Calculated properties

According to HSE06 on r²SCAN geometries, a Zn atom (bonded to 4 O; to 5 O without the defect; 2.77 Å from the defect) at interstitial H (charge -1; as H on metal; nearest metals Zn at 1.6 Å, Zn at 1.6 Å, Zn at 2.8 Å, Zn at 2.9 Å and Zn at 3.2 Å) in amorphous Ga-Zn oxide (Ga:Zn = 1:5) (remark: such values missed their lab check; a learned potential made the glass; usually not the lowest form at this charge; includes a lasting rearrangement of the glass; the sign means little, as η is near 1) has a C_Q(⁶⁷Zn) of -27.7 MHz.